PBE+D3(BJ) run on WSTe (R3m), 2D sheet, 3-layer finished: mean nearest-neighbour (NN) spacing = 2.522 Å, thickness d from the bottommost to the topmost atom = 16.23 Å, average interlayer distance d = 6.413 Å
GGA-PBE run on Ga5P4As (R3m), (11-20) surface, 3.9 Å film finished: mean nearest-neighbour (NN) spacing = 2.323 Å, slab thickness between the outermost nuclei = 2.676 Å, shortest interatomic distance = 2.306 Å